First-principles data

methylated amorphous SiO2 (a model of SiOCH), with 2.8 Si-CH3 and 1.4 OH per nm², reaction OH* + Hthd → thd* + H2O (Hthd = 2,2,6,6-tetramethyl-3,5-heptanedione (enol)), 1.45 nm² cell, gas at 10 Pa / transition-state theory on rev-vdW-DF2//r2SCAN+rVV10 (remark: this method missed its lab check on sticking probabilities; a higher saddle may lie on the way; one patch of a glass that a learned potential made; the slab may have a lower form) / log10 of the net rate per site in s⁻¹ at 150 °C, for this reaction in the absence of competing ones -15.5 / log10 of the net rate per site in s⁻¹ at 250 °C, for this reaction in the absence of competing ones -13.1 / log10 of the net rate per site in s⁻¹ at 350 °C, for this reaction in the absence of competing ones -11.5 / log10 of the net rate per site in s⁻¹ at 450 °C, for this reaction in the absence of competing ones -10.3